Computed values

one Pt dopant at a first-layer Ru lattice site of the Ru(10-10) slab by BEEF-vdW on rescaled rev-vdW-DF2 geometries (remark: the same calculation in rev-vdW-DF2 missed its lab check on pure metals) → substitution energy E_sub (Pt on the Ru site, elemental solid reference states) -0.73 eV, impurity segregation energy, E(this site) − E(same site type 4.6 Å deep) -0.71 eV
substitutional In impurity at a lattice site 4.0 Å beneath the (110) surface of Rh by RPBE on rescaled rev-vdW-DF2 geometries (remark: the same calculation in rev-vdW-DF2 missed its lab check on pure metals) → energy change on replacing one rhodium atom with indium drawn from gaseous InH3 less 3/2 H2, the removed atom going to solid rhodium -1.98 eV, impurity segregation energy, E(this site) − E(same site type 5.2 Å deep) -0.09 eV
W in place of one Si atom in the top plane of the Si-terminated hexagonal MoSi2(10-11) surface by RPBE on rescaled rev-vdW-DF2 geometries (remark: the same calculation in rev-vdW-DF2 missed its lab check on pure metals) → substitution energy E_sub (W on the Si site, elemental solid reference states) 2.23 eV, impurity segregation energy, E(this site) − E(same site type 4.5 Å deep) -0.21 eV
C_Ni in NiSi(010) (Ni/Si-terminated, site depth 1.6 Å), axes b < a < c, C relaxes off the site by BEEF-vdW on rescaled rev-vdW-DF2 geometries (remark: the same calculation in rev-vdW-DF2 missed its lab check on pure metals) → E_f(C_Ni) referenced to CH4(g) − 2 H2(g) and to FM bulk Ni 3.36 eV, impurity segregation energy, E(this site) − E(same site type 5.0 Å deep) -1.20 eV
Pt in place of one Ir atom 1.8 Å below the Ir(100) surface by rev-vdW-DF2 (remark: this method missed its lab check on pure metals; the real surface reconstructs, unlike this one) → substitution energy E_sub (Pt on the Ir site, elemental solid reference states) 0.34 eV, impurity segregation energy, E(this site) − E(same site type 3.8 Å deep) 0.16 eV
In in place of one Mo atom 2.3 Å below the stepped Mo(321) surface by rev-vdW-DF2 (remark: this method missed its lab check on pure metals) → energy change on replacing one molybdenum atom with indium drawn from gaseous InH3 less 3/2 H2, the removed atom going to solid molybdenum -0.82 eV, impurity segregation energy, E(this site) − E(same site type 4.0 Å deep) 0.24 eV
Si-terminated C49-TiSi2(021) with one Ti atom 1.0 Å below the surface replaced by F, axes a < c < b, F relaxes off the site by BEEF-vdW on rescaled rev-vdW-DF2 geometries (remark: the same calculation in rev-vdW-DF2 missed its lab check on pure metals; the real surface would probably be partly covered by its own adatoms; metastable, as the impurity lies over 1 eV lower away from the site) → F-for-Ti substitutional energy with μ(F) = E(HF, gas) − ½E(H2, gas) and μ(Ti) = E(solid Ti) per atom 2.77 eV, impurity segregation energy, E(this site) − E(same site type 4.5 Å deep) -1.51 eV